Computed values

With ωB97M-V/SMD//B3LYP-D4, we obtain for the second intermediate in the aqueous cleavage of the Ge-Ge bond of GeH(GeH3)(OH)-GeH3 (a cluster model of germanium) by water (helped by NH3) (3 further explicit waters, etchant at 1 mol/L, associative path; at this point: with the bond broken and a new group on the center) an intrinsic atomic orbital charge on the central Ge of 1.02 e and an intrinsic atomic orbital charge on the leaving Ge of -0.39 e.

With ωB97M-V/SMD//B3LYP-D4, we obtain for the second intermediate in the aqueous cleavage of the Ge-Si bond of Ge(SiH3)(OH)F-SiH3 (a cluster model of SiGe) by water (3 further explicit waters, in pure water, associative path; at this point: with the bond broken and a new group on the center) an intrinsic atomic orbital charge on the central Ge of 1.38 e and an intrinsic atomic orbital charge on the leaving Si of -0.27 e.

With ωB97M-V/SMD//B3LYP-D4, we obtain for the second intermediate in the aqueous oxidation of the Ge-Si bond of GeH(OH)2-SiH3 (a cluster model of SiGe) by H2O2 with HF (3 further explicit waters, etchant at 1 mol/L, its parts already together, multistep oxidation; at this point: with the bond broken and nothing in its place) an intrinsic atomic orbital charge on the central Ge of 0.47 e and an intrinsic atomic orbital charge on the leaving Si of 1.07 e.

Calculations on the second transition state in the aqueous oxidation of the Ge-Si bond of Ge(OH)3-SiH3 (a cluster model of SiGe) by H2O2 with HCl (3 further explicit waters, etchant at 1 mol/L, its parts already together, multistep oxidation; at this point: Si-O forms and 2 H transfers) with ωB97M-V/SMD//B3LYP-D4 yield an intrinsic atomic orbital charge on the central Ge of 0.87 e and an intrinsic atomic orbital charge on the leaving Si of 1.00 e.